Calculated properties

With DFT (r2SCAN), we obtain for S at a substitutional site (S<sub>Ge</sub>) in germanium (Ge) (charge +2) a S displacement from the ideal lattice site of 0.00 Å.